Compound  Symmetry  System  Theory  Remark  Result
hydroxylated monoclinic ZrO2(-111), with 4.5 bridging OH per nm²  -  (dimethylamino)trimethylsilane adsorbed, 1.33 nm² cell, gas at 10 Pa  transition-state theory on r2SCAN+rVV10  not checked against measurements; includes a rearrangement of the surface  log10 of the fractional coverage of physisorbed or chemisorbed intact molecules in equilibrium with the gas at 250 °C, not counting reactions -5.1
clean RuAl(110)  -  surface Ru atom (bonded to H, 6 Al and 4 Ru, and to Si of the adsorbate; 0.2 Å above the adsorbate-free surface's top heavy atom) beside intact adsorbed SiH3, surface coverage 1.00 nm⁻²  r2SCAN ΔSCF on r2SCAN+rVV10 geometries  its lab check passed, but had no case like this; partly dissociated, with a bond stretched by over 18%; its calibration, in a metal, may not carry over; at best metastable, as a reacted form is lower  BE(Ru 3d5/2) relative to the Fermi edge with single-line experimental calibration 278.97 eV
SiHMe3 adsorbed on Ge(100)-(2×1), with one Cl on each dimer atom  -  molecular adsorbate, areal density 0.78 nm⁻²  r2SCAN+rVV10  -  surface deformation energy 0.00 eV; adsorbate distortion energy 0.00 eV; interaction energy of the deformed adsorbate and surface -0.27 eV; non-local dispersion part of the adsorption energy -0.19 eV
elementary step *HCN → *CN + *H on the Si/Ti-terminated (131) facet of TiSi2 (C54 structure, a < b < c)  -  -  rev-vdW-DF2  -  TS C···H distance (bond cleavage) 1.54 angstrom; magnitude of the TS imaginary frequency with the slab atoms held fixed 911 1/cm; Q_ads^TS (Bader, net) -1.25 e; ZPE correction to the forward barrier -0.15 eV
*NH3 → *NH2 + *H on NH*-precovered Mo(110), 7.1 NH* nm⁻²  -  surface cell area 1.12 nm²  optB88-vdW//rev-vdW-DF2  the same calculation in rev-vdW-DF2 missed its lab check on clean surfaces' barriers; the layer has a lower arrangement that the search missed; counts from the reactant's rearranged layer; the search may have missed a lower arrangement of the layer  reverse activation barrier from the separately adsorbed products 1.50 eV; E_TS(covered) − E_TS(clean), both relative to the gas phase 0.25 eV
wurtzite GaN  -  V_N center, μ_tot(q = +2) = 1 μB, μ_tot(q = +1) = 0 μB  HISS  one charge is never the lowest (negative U)  mass-weighted displacement ΔQ between charge states +2 and +1 3.56 amu^½ Å; maximum ionic displacement between the +2 and +1 charge states 0.22 angstrom
gaseous CF3SH  -  name: trifluoromethanethiol  ωB97M-V without VV10//ωB97X-D3(BJ)  not checked against measurements  mean static electronic polarisability 5.65 Å^3
gas-phase dissociative ionization e⁻ + SiMeBr2 → SiMeBr⁺ + Br + 2 e⁻  -  -  CCSD(T)//ωB97X-D3(BJ)  not checked against measurements  thermochemical threshold at 0 K 11.10 eV
gas-phase dissociative ionization e⁻ + Mo(MeCp)(CO)2(NO) → Mo(MeCp)(CO)2⁺ + NO + 2 e⁻  -  -  B2GP-PLYP-D3(BJ)//ωB97X-D3(BJ)  not checked against measurements; a ground state's spin is unsure  thermochemical threshold at 0 K 10.94 eV
zinc-blende ZnS  -  Sn_Zn center, μ_tot(q = +2) = 0 μB, μ_tot(q = +1) = 1 μB  HSE06  such values missed their lab check  Franck–Condon relaxation energy in charge state +2 after a vertical transition from charge state +1 0.71 eV; mean number of phonons emitted (Huang–Rhys factor) on relaxing in charge state +2 from the charge +1 geometry 20; energy of the effective phonon mode at charge +2, 1D configuration coordinate for the +2/+1 transition 35 meV; Franck–Condon relaxation energy in charge state +1 after a vertical transition from charge state +2 0.74 eV; mean number of phonons emitted (Huang–Rhys factor) on relaxing in charge state +1 from the charge +2 geometry 22; energy of the effective phonon mode at charge +1, 1D configuration coordinate for the +2/+1 transition 32 meV
alpha-Al2O3  -  V_Al-H_i associate, charge -1, spin 1/2, about C1 symmetry, nucleus: Al with 6 O at 1.85 to 1.97 Å, 3.99 Å from the atom with the most spin  DD-PBE0 on HSE06 geometries  -  quadrupole coupling constant C_Q(²⁷Al) 2.69 MHz; net unpaired spin inside the atomic Voronoi polyhedron 0.005 electrons
unsupported w-ZnO(10-10) film (P6_3mc, 6 cation layers)  -  cell: 2×1, cell area: 34 Å², NH3 uptake: 1 per face per cell  PBEsol on r2SCAN+rVV10 geometries  not checked against measurements  surface energy per unit area (mean of both faces, relative to the crystal and free NH3 at 0 K) 0.4 J/m2; ΔE vs. bulk WZ (P63mc) + free NH3 at 0 K 67.3 meV per cation; adsorption energy per NH3 relative to the bare film (negative if favorable) -1.288 eV
SiO2 glass  -  one NH3 molecule, at the transition state in the bottleneck of one simulation cell, within a ring of 10 Si and 10 O, centered 2.48 Å from the nearest atom of the unperturbed glass, shortest contact H···O 2.11 Å  r2SCAN+rVV10  a learned potential made the glass; a lower path may be missing  Bader charge q_mol of the molecule 0.04 e; length of the molecule's longest bond 1.019 angstrom; maximum host-atom displacement 0.35 angstrom; glass deformation energy E_def 0.46 eV
monoclinic HfO2  P21/c  Zr on Hf's site next to interstitial H, charge -1  r2SCAN  -  q_Bader(O) averaged over 2 atoms 1.9 Å from the defect center -1.28 e; Bader partial charge q on one oxygen atom lying 2.0 Å from the defect center -1.34 e; Bader partial charge q on one oxygen atom lying 2.3 Å from the defect center -1.35 e; Bader partial charge q on one hafnium atom lying 2.5 Å from the defect center 2.58 e; Bader partial charge q on one oxygen atom lying 2.8 Å from the defect center -1.29 e; Bader partial charge q on one hafnium atom lying 2.8 Å from the defect center 2.64 e
amorphous Si3N4 with 4.3×10¹⁴ cm⁻² NH2 and 4.3×10¹⁴ cm⁻² NH  -  reaction Ru(tmm)(CO)3 → Ru(tmm)(CO)2* + CO (Ru(tmm)(CO)3 = tricarbonyl(trimethylenemethane)ruthenium) at a full inhibitor layer of hexafluoroacetylacetone (enol) (bound by Hhfac + NH2* → C5HO2F6* + NH3; 1.7 per nm²), less one molecule per cell,, 1.16 nm² supercell  r2SCAN+rVV10  not checked against measurements; its edge-sharing tetrahedra may be unusually reactive; one patch of a glass that a learned potential made; the slab has a lower form  reaction energy to the adsorbed products, relative to the separated reactants 0.48 eV; ΔE_r for non-interacting reactants going to non-interacting products 0.73 eV
reaction SiC* → C* + Si* on Si-terminated NbSi2(10-12)  -  -  rev-vdW-DF2  -  TS C···Si distance (bond cleavage) 2.38 angstrom; magnitude of the TS imaginary frequency with the slab atoms held fixed 25 1/cm; Q_ads^TS (Bader, net) -2.12 e; ZPE correction to the forward barrier -0.04 eV
gas-phase dissociation AlMe(NMe2)2 → AlMe(NMe2) + NMe2  -  -  PBE0-D3(BJ)//ωB97X-D3(BJ)  not checked against measurements  BDE at 0 K 3.69 eV
fragmentation of adsorbed SiF4 into adsorbed SiF3 and one fluorine adatom on the Si-terminated (112) face of tetragonal MoSi2 with silicon predeposited at an areal density of 7.3 atoms/nm²  -  surface cell area 1.24 nm²  harmonic transition-state theory on optB88-vdW//rev-vdW-DF2  the same calculation in rev-vdW-DF2 missed its lab check on clean surfaces' barriers; the search may have missed a lower arrangement of the layer  log10 of the forward rate coefficient in s⁻¹ at 200 °C 5.3; log10 of the forward rate coefficient in s⁻¹ at 300 °C 6.4; log10 of the forward rate coefficient in s⁻¹ at 400 °C 7.1; log10 of the reaction probability per incident gas molecule at 300 °C -5.7
V_O filled by one H in amorphous In-Zn-O, In:Zn = 1:3  -  one H–Zn bond (1.78 Å) and one H–In bond (1.90 Å), first O neighbour of H at 2.74 Å, defect in the +1 charge state  r2SCAN  a learned potential made the glass; this method's wavenumbers just missed their lab check  ω_max of H (harmonic) 1360 1/cm; net atomic charge of H from Bader analysis -0.45 e
Si(100) (2×1) reconstructed surface with every dimer atom capped by one H  -  reaction Si-H* + Si3H8 → Si-SiH(SiH3)2* + H2, 1.18 nm² supercell  rev-vdW-DF2//r2SCAN+rVV10  not checked against measurements  reaction energy to the adsorbed products, relative to the separated reactants -0.61 eV; ΔE_r for non-interacting reactants going to non-interacting products -0.53 eV; gaseous product desorption energy 0.07 eV
single Ru adatom at a triangular-microfacet step edge (B step) on the (0001) face of Co  -  -  RPBE  the same calculation in r2SCAN+rVV10 missed its lab check on barriers  terrace hopping barrier, upper terrace 0.095 eV; barrier to adatom hopping along the ascending step edge, on the lower terrace side 0.332 eV; energy barrier for an adatom at the upper step edge to hop down to the lower terrace 0.877 eV; excess energy of the hop-down transition state over the terrace-hop transition state 0.836 eV; E_a for step descent by exchange (initial state at the upper step edge) 0.054 eV; Ehrlich-Schwoebel (ES) barrier, exchange mechanism, as descent saddle minus terrace saddle 0.013 eV
Ti interstitial impurity inside a free-standing octahedral (1T) PtSe2 monolayer  -  -  HSE06  such values missed their lab check  acceptor ionization energy (0/-) 1.81 eV; E_CBM - E(0/-) 0.17 eV; vacuum-referenced (0/-1) charge transition level -4.32 eV
[CrF3(H2O)3](aq)  -  octahedrally coordinated, quartet spin state  B3LYP-D4/C-PCM with no outer waters  a structure keeps a stray imaginary mode  highest ν_harm 3813 1/cm
Hf0.5Zr0.5O2, polar orthorhombic Pca21 structure, O sublattice 1.56% vacant with no charge compensation  -  (111) film, equibiaxial strain -2%, one SQS realization, cell contents Hf16Zr16O63  r2SCAN+rVV10  -  effective coordination number of hafnium 6.8; average first-shell bond length of Hf 2.118 angstrom; effective coordination number of zirconium 6.6; average first-shell bond length of Zr 2.128 angstrom; effective coordination number of oxygen 3.4; average first-shell bond length of O 2.122 angstrom